DFT results

La-Cu-Ag compound LaCu4Ag in #65, (131) facet; r²SCAN; work function Φ: 3.55 eV
Lu (10-10) in #194; r2SCAN+rVV10; work function Φ: 3.63 eV [experiment: Lu (P63/mmc): work function = 3.33 eV (polycrystal)]